With PBEsol on rescaled r2SCAN geometries, we obtain for brittle cleavage along a (111) sheet of Cd solutes occupying Al lattice sites in Al (No. 225) (Cd areal density 3.63 nm⁻², i.e. 1 per 4 in-plane primitive cells, uncharged cell, interlayer spacing 2.30 Å at the cut) (remark: the same calculation in r2SCAN missed its lab check) a segregation energy per Cd atom from the bulk to the relaxed fracture surface (negative for an embrittler) of -0.53 eV and a relative change in relaxed W_sep vs. the pure crystal of -15.6 %.
With r2SCAN+rVV10 on rescaled PBEsol geometries, we obtain for brittle cleavage along a (0001) sheet of Cd solutes occupying Co lattice sites in Co (No. 194) (Cd areal density 4.78 nm⁻², i.e. 1 per 4 in-plane primitive cells, uncharged cell, interlayer spacing 1.98 Å at the cut) (remark: the same calculation in PBEsol missed its lab check) a segregation energy per Cd atom from the bulk to the relaxed fracture surface (negative for an embrittler) of -2.10 eV and a relative change in relaxed W_sep vs. the pure crystal of -31.4 %.
With RPBE on rescaled r2SCAN geometries, we obtain for cleavage through a sheet of Cd on Cu sites in the (111) plane of Cu (Fm-3m) (4.52 Cd per nm² or 1 per 4 primitive cells of the plane, neutral cell, cut between atomic planes 2.06 Å apart) (remark: the same calculation in r2SCAN missed its lab check) a segregation energy per Cd atom from the bulk to the relaxed fracture surface (negative for an embrittler) of -0.92 eV and a relative change in relaxed W_sep vs. the pure crystal of -28.4 %.